Q: What does r2SCAN meta-GGA give for Ba4FeZnN2 [P4/mmm]?
A: The density is 5.26 g/cm³, the energy above competing phases is 106 meV/atom, the cohesive energy is 3.37 eV/atom and the states at Fermi level is 0.62 per eV per atom.